DFT results

At the HSE06 ΔSCF on r2SCAN geometries level, a nitrogen self-interstitial (N_i) in AlN (charge -1, atom: Al with 5 N at 1.86 to 2.00 Å, 2.0 Å from the defect) (remark: such values missed their lab check, which had only other elements) shows an Al 2p XPS chemical shift relative to the defect-free host of -0.65 eV.